Calculated properties

| formula | symmetry | system | theory | result |
|---|---|---|---|---|
| SeS2 | Pa-3 | - | rev-vdW-DF2 | volume 20 Å³/atom |
| PdCrSe₄ | P2/m | NSP calculation | rev-vdW-DF2 | density of states within about 0.4 eV of the Fermi level 0.878 states/eV per atom; energy relative to the ferromagnetic start 568.8 meV per Cr atom |